Computed values

Compound & Symmetry & Case & Functional & m*$_{cond}$ (electrons, HSE06 bands) [m₀] \\
\hline
SnSi & F-43m & carriers: electrons & a thermal average over PBEsol's bands (fitted to HSE06's, with spin-orbit coupling) & 0.209 \\